wurtzite gallium(III) nitride (space group P6<sub>3</sub>mc), boron–boron defect pair (B<sub>Ga</sub>–B<sub>Ga</sub>), charge +1, C1 symmetry, local vibrational mode: the 8th highest of 13 found about its light atoms, in a phonon gap
functional: r2SCAN
remark: further local modes may be missing
fraction of the mode's kinetic energy on the defect B atom that is farther from its nearest N: 0.21
mode kinetic energy fraction on N at 1.65 Å from the defect B atom (higher value of 2 such neighbors): 0.17
modal KE fraction (N neighbour, 1.66 Å from defect B): 0.14
modal KE fraction (N neighbour, 1.60 Å from defect B): 0.13
proportion of the vibrational mode's kinetic energy carried by an N neighbour 1.65 Å away from the B of the defect (lesser share of 2 such neighbours): 0.12
angle between the c axis and the displacement of the defect B atom farther from its nearest N: 38 °

amorphous In-Ga-Zn oxide (In:Ga:Zn = 1:2:1), Ga atom (bonded to 5 O at 1.86 to 1.96 Å), defect-free, quenched sample 5
functional: LAK on r²SCAN geometries
remark: such values missed their lab check; a learned potential made the glass
NQCC C_Q for Ga-71: 7.9 MHz

CuAu-ordered AlAs<sub>2</sub>Ga, substitutional iodine impurity at the arsenic site, alloy with ordered site occupancies
functional: G0W0@r²SCAN + r²SCAN relaxation energies
remark: not converged with the cell's size; not checked against measurements
(0/2+) defect level above the top of the valence band: 1.49 eV

HfSiO4 (space group I41/amd), Bi on Si's site
functional: HSE06
nearest-neighbour distance d<sub>NN</sub> of Bi (neighbour: O), charge +1: 1.90 Å
off-center distance of the Bi dopant, charge state +1: 0.13 Å
nearest-neighbour distance d<sub>NN</sub> of Bi (neighbour: O), charge 0: 2.00 Å
off-center distance of the Bi dopant, charge state 0: 0.48 Å
nearest-neighbour distance d<sub>NN</sub> of Bi (neighbour: O), charge -1: 2.08 Å
off-center distance of the Bi dopant, charge state -1: 0.61 Å

intermediate in the aqueous cleavage of the Si-N bond of Si(OH)3-N(SiH3)2 (a cluster model of silicon nitride) by acetic acid, 3 further explicit waters, etchant at 1 mol/L, associative path; at this point: adduct
functional: ωB97M-V/SMD//B3LYP-D4
Wiberg bond order between the central Si and the leaving N: 0.39
net atomic charge of the silicon centre from intrinsic atomic orbitals: 1.84 e
IAO atomic charge on the departing N atom: -1.10 e

distorted form of the adsorbate-free c-TaN(100) surface, N atom (bonded to 2 C and Sn, and to Ta of the surface; one of 2 alike) of intact adsorbed Sn(NMe2)4, surface coverage 0.65 nm⁻²
functional: r²SCAN ΔSCF on r²SCAN+rVV10 geometries
remark: not checked against measurements; the thin slab distorts; the surface is metastable, as it has a lower form; the slab is probably too thin, so it may be 0.4 eV off; at best metastable, as a reacted form is lower
N 1s BE shift vs. N bonded to 2 C and Sn in Sn(NMe2)4(g) (WF of adsorbate-free surface added): -0.56 eV
N 1s core-level shift excluding final-state screening (vs. N coordinated to 2 C and one Sn in Sn(NMe2)4 gas, adsorbate-free substrate work function added): 1.61 eV
final-state (screening) part of the N 1s shift (relative to N bonded to 2 C and Sn in gaseous Sn(NMe2)4, after adding the adsorbate-free surface's work function): -2.17 eV

the gas-phase abstraction Al(CH3CH(CH3)O)(CH3)2 + H → Al(CH3CH(CH2)O)(CH3)2 + H2
functional: transition-state theory with Eckart tunneling on r²SCAN-D4//ωB97X-D3(BJ)
log10 k<sub>HPL</sub> at 100 °C (k in cm³/molecule/s): -12.6
log10 k<sub>HPL</sub> at 200 °C (k in cm³/molecule/s): -12.4
log10 k<sub>HPL</sub> at 300 °C (k in cm³/molecule/s): -12.2
log10 k<sub>HPL</sub> at 400 °C (k in cm³/molecule/s): -12.0

orthorhombic Hf<sub>0.5</sub>Zr<sub>0.5</sub>O<sub>2</sub> slab between the (111) surfaces of two TiN electrodes, with a further 5.6 O atoms per square nanometre, O atom (bonded to 2 Ti at 2.02 Å and 2 Zr at 2.08 to 2.80 Å; 2.3 Å from the defect's centre; 1.4 Å outside the electrode's outer plane that the polarization points away from) at interstitial F (2.1 Å into the orthorhombic Hf0.5Zr0.5O2 from the electrode's outer plane that the polarization points away from) in a stack
functional: LAK ΔSCF on r²SCAN geometries
remark: atoms' shifts narrowly missed their lab check; one small model of the interface; the oxide has a head-to-head domain wall; the oxide's binding energies are probably too high
O 1s CEBE (zero at E<sub>F</sub>, scale calibrated to one measured line): 530.39 eV

amorphous In-Ga oxide (In:Ga = 1:1), O atom (neighbours Ga at 1.83 Å (which has 4 O), Ga at 2.01 Å (6 O), In at 2.11 Å (5 O)), defect-free, quenched sample 5, 1 eV broadening, energy scale calibrated to ZnO's measured peak
functional: r²SCAN with half a core hole
remark: not checked against measurements; a learned potential made the glass
O K-edge absorption cross section at the 1st of 4 peaks: 0.92 Mb
oxygen K-edge photoabsorption cross section at peak 2 of 4: 0.93 Mb
O K-edge absorption cross section at the 3rd of 4 peaks: 0.96 Mb
oxygen K-edge X-ray absorption cross section at peak 4 of 4: 0.70 Mb

O<sub>2</sub> on chlorinated α-Al<sub>2</sub>O<sub>3</sub>(0001) whose surface carries 5.1 terminal Cl and 5.1 bridging OH groups per square nanometre, intact molecule, surface coverage 0.73 nm^-2
functional: RPBE-D3//r²SCAN+rVV10
remark: not checked against measurements
adsorbate binding energy E<sub>b</sub> (more negative = stronger binding): -0.08 eV

iron-doped wurtzite AlN (8.33% of cation sites), zero stress, one Al<sub>44</sub>Fe<sub>4</sub>N<sub>48</sub> special quasirandom structure (SQS), single-domain
functional: r2SCAN
remark: the same calculation in r2SCAN+rVV10 missed its lab check
piezoelectric strain coefficient d<sub>33</sub>: 5.0 pm/V
piezoelectric strain coefficient d<sub>31</sub>: -2.1 pm/V
piezoelectric strain coefficient d<sub>15</sub>: -2.3 pm/V
d33,f piezo coefficient of a clamped thin film (c-axis direction): 3.79 pm/V

Si_Se point defect in suspended monolayer 1T-ZrSe<sub>2</sub>
functional: HSE06
remark: depends on the cell's size; one charge is never the lowest in HSE06 (negative U); such values missed their lab check
(1-/0) defect level above the top of the valence band: 1.09 eV
(1-/0) defect level below the bottom of the conduction band: 0.11 eV
(0/-1) charge transition level relative to the vacuum level: -5.09 eV

hydrolytic cleavage of the yttrium–oxygen bond of the Y<sub>2</sub>O<sub>3</sub> model compound Y(OH)F(H<sub>2</sub>O)-OY(OH)<sub>2</sub>(H<sub>2</sub>O) by H<sub>3</sub>O⁺ in aqueous acid, explicit solvation by 3 extra waters, 1 molar etchant, hydrolytic mechanism
functional: ωB97M-V/SMD//B3LYP-D4
remark: this method missed its lab check; the change with temperature is unreliable; the metal has fewer neighbors than in many solids, so may react far more easily than its film; the metal may hold too few waters; ωB97M-V's barriers on metals are below measured ones; forms with a further bridge, which can be much lower, were left out
Gibbs free energy barrier at 80 °C (largest rise from the reactants or any preceding minimum): 52.6 kJ mol⁻¹
log₁₀(k<sub>TST</sub>/s⁻¹) per bond (80 °C, [etchant] = 1 M): 5.1
Gibbs free energy barrier at 160 °C (largest rise from the reactants or any preceding minimum): 55.6 kJ mol⁻¹
log₁₀(k<sub>TST</sub>/s⁻¹) per bond (160 °C, [etchant] = 1 M): 6.3

Ga-on-As substitution close to the Al<sub>2</sub>O<sub>3</sub>/In<sub>0.5</sub>Ga<sub>0.5</sub>As(001) interface, In<sub>0.5</sub>Ga<sub>0.5</sub>As cation-terminated, In<sub>0.5</sub>Ga<sub>0.5</sub>As side of interface 2 between the lower cation-terminated In<sub>0.5</sub>Ga<sub>0.5</sub>As(001) surface and Al<sub>2</sub>O<sub>3</sub>, depth 0.7 Å, site bonded to 2 Ga and 2 In
functional: HSE06
remark: one site in one model; includes a wider rearrangement of the stack; the defect moves or rebonds away from this site; not converged with the cell's size; this method missed its lab check
spacing of the (q/q−1) and (q+1/q) charge transition levels, U_eff = ε(q/q−1) − ε(q+1/q), at q = +1: -0.24 eV

Si_Al substitutional at a three-N-backed Al dangling-bond site near a Si<sub>3</sub>N<sub>4</sub>/polar-face Al<sub>0.25</sub>Ga<sub>0.75</sub>N interface, 0.7 Å from interface 1 on the Al<sub>0.25</sub>Ga<sub>0.75</sub>N side, metal-face Al<sub>0.25</sub>Ga<sub>0.75</sub>N(0001) in contact with Si<sub>3</sub>N<sub>4</sub>
functional: HSE06
remark: one site in one model
net magnetic moment (spin only) in charge state +1: 1 μ_B
closest-neighbor bond length of the Si atom, to N, charge state +1: 1.790 Å
intrinsic atomic orbital charge, Si atom, q = +1: 1.07 e
maximum on-site spin moment from Hirshfeld partitioning, on Si, charge state +1: 0.53 μ_B

the gas-phase reaction CH2CHNCCH2 → CH2CN + CH2CH
functional: rev-vdW-DF2//PBE0-D3(BJ)
remark: not checked against measurements
reaction enthalpy at 298 K: 296.2 kJ mol⁻¹

monoclinic hafnia (space group P2<sub>1</sub>/c), silicon–copper defect pair (Si<sub>Hf</sub>–Cu<sub>i</sub>), charge 0, spin 1/2, about C1 symmetry, nucleus: O with 1 Si at 1.64 Å and 2 Hf at 2.10 to 2.17 Å, 3.36 Å from the atom with the most spin
functional: HSE06
local p-channel spin population (PAW-sphere projection): 0.027 electrons

gas-phase dissociative electron attachment e⁻ + Cu(nacnac)(PF3) → Cu(PF3)⁻ + nacnac, nacnac: N,N'-dimethyl-2,4-pentanediiminato
functional: ωB97M-V//ωB97X-D3(BJ)
remark: not checked against measurements
thermochemical threshold at 0 K: 3.15 eV

undercoordinated C site (three Si neighbors, one dangling bond) to which F has been added near the boundary between SiO<sub>2</sub> and the polar planes of 4H-SiC (model 2), at a depth of 1.0 Å in 4H-SiC, measured from interface 2 between its C face (000-1) and SiO<sub>2</sub>
functional: HSE06
remark: one site in one model
net magnetic moment (spin only) in charge state 0: 0.00 μ_B
closest-neighbor bond length of the F atom, to C, charge state 0: 1.424 Å
intrinsic atomic orbital charge, F atom, q = 0: -0.31 e

Hhfac adsorbed on Al/Cu-terminated η2-CuAl(001) (axes b < c < a), Hhfac: hexafluoroacetylacetone (enol)
functional: rev-vdW-DF2
ΔZPE_ads: -0.01 eV
total net Bader charge summed over the adsorbate atoms: -1.78 e
work function shift on adsorption at 1 adsorbate per 1.48 nm²: 0.51 eV
highest adsorbate normal-mode frequency (harmonic approximation): 3116 1/cm

A-type lanthana, substitutional nitrogen impurity at the oxygen site, overall spin moment 1 μB when the defect charge is +4, 2 μB when it is +3, metastable arrangement when it is +4
functional: DD-r²SCAN
remark: may be a broken-symmetry spin state; one charge is never the lowest (negative U); such values missed their lab check
emission FWHM at 0 K for electron capture in charge state +4: 0.46 eV

amorphous InGaZnO<sub>4</sub> cooled from the melt at 3 K/ps, metal atom (of those within 4 Å) whose 1s level changes most at an O vacancy (charge +2)
functional: r2SCAN
remark: such values missed their lab check, which had only other elements; a learned potential made the glass; some sites include a lasting rearrangement of the glass
mean abs(C_Q) of ¹¹⁵In bonded to 6 O (3 sites): 228 MHz

diamond cubic Si (space group Fd-3m), interstitial Si, net spin 1 μB at charge +1 and 0 μB at charge 0, in a metastable form at charge 0
functional: HISS + one-dimensional multiphonon theory with HSE06 coupling
remark: one charge is never the lowest (negative U); one vibration describes it poorly; from an extrapolated curve; such values missed their lab check badly, and real capture can be far faster
direct nonradiative multiphonon electron capture cross section at T = 300 K, initial charge state +1: 6.5e-15 cm²
σ<sub>p</sub> (direct multiphonon, 300 K, q = 0): 6.8e-17 cm²

the reaction Co(acac)2(g) + Si2H6(g) → Co(s) + 2 SiH3OC(CH3)(CHC(CH3)(O))(g), acac: acetylacetonate
functional: ωB97M(2) with measured sublimation enthalpies
remark: the same calculation in ωB97M-V missed its lab check
reaction enthalpy at 298 K: -0.79 eV

clean bixbyite In<sub>2</sub>O<sub>3</sub>(111) surface, etch step ClF3(g) → ClF2 (on 1 In and 1 O) + F (on 2 In) (ClF3 breaking its Cl-F bond), 1.78 nm² surface cell
functional: HSE06-D3(BJ)//r²SCAN+rVV10
calculated pre-reaction bandgap of the thin slab with surface states: 2.35 eV
slab valence band maximum (VBM) including surface states, relative to vacuum, before reaction: -7.22 eV
position of the slab's lowest empty level prior to reaction, with the vacuum level set to zero: -4.87 eV
calculated electronic gap of the thin slab model at the TS geometry, counting surface states: 2.38 eV
calculated E<sub>g</sub> of the thin slab with adsorbed products, surface states included: 2.37 eV

H-terminated 4H-SiC(0001) (one H per surface Si atom), etch step (*C)3Si• + HCl(g) → (*C)3SiCl + H(g) (the dangling bond taking Cl from HCl), 0.98 nm² surface cell
functional: r²SCAN+rVV10
remark: on the hexagonally stacked one of this polytype's two terraces; charges from the smooth valence density
partial charge (Bader) on the reacting silicon at the transition state: 2.43 e
partial charge (Bader) on the reacting chlorine at the transition state: -0.50 e
partial charge (Bader) on the reacting hydrogen at the transition state: 0.11 e

Ge diffusion along the (10-11)[1-210] symmetric tilt grain boundary in hcp Ru
functional: PBEsol
remark: the same calculation in r2SCAN missed its lab check
excess energy of Ge on a substitutional site over the most favorable Ge configuration there: 0.00 eV
energy difference between the substitutional Ge–vacancy pair on Ru sites and the most stable state of Ge there: 1.93 eV

Ca-doped Sr<sub>5</sub>Ti<sub>4</sub>O<sub>13</sub> (Ruddlesden-Popper phase, 1 Sr replaced per 2 formula units), unstressed P1 phase
functional: r²SCAN+rVV10
remark: not checked against measurements
mean Sr–X distance (X = bonded atom): 2.707 Å
minimum Sr bond distance d<sub>min</sub>: 2.425 Å
Sr effective coordination number: 10.6
maximum Sr displacement from the ideal position: 0.05 Å
mean Ca–X distance (X = bonded atom): 2.520 Å
minimum Ca bond distance d<sub>min</sub>: 2.415 Å

solid V2(OiPr)8, molecular solid, P-1, 1 f.u. per primitive cell
functional: rev-vdW-DF2
calculated density: 1.206 g/cm3
lowest zone-center optical phonon frequency: 28 1/cm

cubic tantalum monocarbide (TaC) (space group Fm-3m)
functional: PBEsol + non-self-consistent spin-orbit coupling on rescaled r²SCAN geometries
remark: not checked against measurements
bulk ballistic G/A along [10-1] (T = 300 K): 1.08 ×10¹⁵ S/m²

hexagonal molybdenum phosphide (MoP) (space group P-6m2), substitutional zinc impurity at the phosphorus site, chemical potentials bounded by the elemental phases or spontaneous vacancy formation, competing compounds not considered
functional: r2SCAN
remark: not checked against measurements
defect formation energy of dissolved Zn, Mo-rich chemical potentials, bulk Zn reference: 0.83 eV
defect formation energy of dissolved Zn, P-rich chemical potentials, bulk Zn reference: 2.24 eV

one Sb atom filling a single Si vacancy 0.4 Å beneath the Sc-terminated (010) facet of ScSi, c shortest, b longest axis, Sb relaxes away from the substitutional position
functional: r²SCAN+rVV10 on rescaled rev-vdW-DF2 geometries
remark: the same calculation in rev-vdW-DF2 missed its lab check on pure metals; run without spin, though it may be magnetic; reference state: run without spin, though it may be magnetic
energy of the impurity at this site relative to the same kind of site 5.4 Å deep (negative means more stable here): -0.91 eV